DFT results

| Formula | Case | Theory | Remark | Anharmonic wavenumber estimated from a Morse potential [cm-1] |
|---|---|---|---|---|
| β-Si3N4(0001) with 6.0 NH2 and 6.0 NH per nm² | band of the N-H stretch of weakly hydrogen-bonded NH bonded to Hf and Si (one mode per cell) at the reacting site before the step N-Hf(NH2)(NEtMe)2* + NH3 → N-Hf(NH2)2(NEtMe)* + HNEtMe (earlier: Hf(NEtMe)4 binds at N-H and loses NEtMe as HNEtMe, then NH3 replaces the grafted group's NEtMe with NH2, releasing HNEtMe), 1.5 nm² cell | r2SCAN+rVV10 | such values missed their lab check in r2SCAN+rVV10; rough for a hydrogen-bonded group | 3361 |
| hydroxyl-covered (0001) face of alpha-Al2O3 with 15.3 bridged OH groups/nm² | band of the O-H stretch of hydrogen-bonded OH bonded to two Al and Ru (the higher in wavenumber of 2 such; one mode per cell) at the reacting site after the step O-H* + RuCp2 → O-Ru(C5H5)* + CpH, 1.4 nm² surface cell | r2SCAN+rVV10 | such values missed their lab check in r2SCAN+rVV10; the product may have lower forms; rough for a hydrogen-bonded group | 3432 |
| amorphous SiO2 surface carrying 4.1 × 10¹⁴ OH/cm² | band of the O-H stretch of weakly hydrogen-bonded OH bonded to Si (one mode per cell) at the reacting site after the step O-H* + O-Si(nPr)Cl2* → (O)2Si(nPr)Cl* + HCl (earlier: Si(nPr)Cl3 binds at O-H and loses Cl as HCl), 1.5 nm² surface cell | r2SCAN+rVV10 | such values missed their lab check in r2SCAN+rVV10; one small patch, and a learned potential made the glass; the product may have lower forms; rough for a hydrogen-bonded group | 3587 |